Simulation summary

GaAl3S6 (R3), +1.6% biaxial strain in the (0001) plane, other dimensions held by RPBE => calculated smallest direct gap 1.966 eV
ScFe2BiO6 (R3) by SevenNet-0 (machine-learned potential) => bulk modulus 118 GPa
příbramite (CuSbSe2) (Pnma), -2.4% biaxial strain in the (010) plane by PET-MAD-S 1.6 (machine-learned potential) => energy relative to the unstrained cell 5.875 meV/atom, mean in-plane stress, positive in tension -1.655 GPa
CoNi2P3 (Cmc2_1, orthorhombic) by PBE => volume 12 Å³/atom